## Cs2PbSn2Te4 (space group C2/m)
r²SCAN results
hole eff. mass (directional harmonic avg.): 0.504 mₑ

## ScMoO2 (space group R-3m), (10-10) surface, 4.4 Å film
HSE results
workfunction: 3.96 eV